Computed values

HSE06 on r2SCAN geometries predicts that Cu_i at the Cd-terminated core of the 30° Shockley partial in cadmium telluride (CdTe) (F-43m) (Burgers vector 1/6⟨112⟩, line along ⟨110⟩, glide plane (111), core structure: glide set, unreconstructed, one defect per 18.5 Å of line) (remark: not checked against measurements; includes the potential of a charged line, which depends on the cell) has a core-site defect level (+1/-1) above bulk Ev of 1.20 eV.
r²SCAN gives interstitial N at the threading edge (a-type) dislocation in AlN (P63mc) (Burgers vector 1/3⟨11-20⟩, line along [0001], glide plane (1-100), core structure: 4 ring, one defect per 10.0 Å of line) (remark: not checked against measurements) a charge transition level ε(-1/-3) in the bulk, relative to the VBM of 4.38 eV.